Calculated properties

[r2SCAN+rVV10] initially unpassivated copper (100) surface with fluorine adsorbed to an areal density of 23.7 atoms/nm², lateral cell area of 1.01 nm² (remark: a rebuilt layer, which a real surface needn't reach; from a provisional projection): initial-state average ICOHP of the back bonds to Cu left unbroken, for surface Cu that gains 1 added F neighbors = -0.83 eV, mean ICOHP of remaining copper–copper back bonds after the modification at surface Cu attached to 1 added F = -0.84 eV